{"compound": "interstitial H in amorphous InGaZnO4 (cooled at 270 K/ps)", "system": "mean over sites", "method": "hybrid DFT (HSE06)", "remark": "a learned potential made the glass; not checked against measurements; leaves out levels buried in the valence band, so may be too shallow; some of its traps are shallow in r2SCAN, and may ionise in a larger cell", "filled Kohn-Sham defect level relative to the conduction band minimum (charge -1, as a hydroxyl beside two trapped electrons) [eV]": -0.98}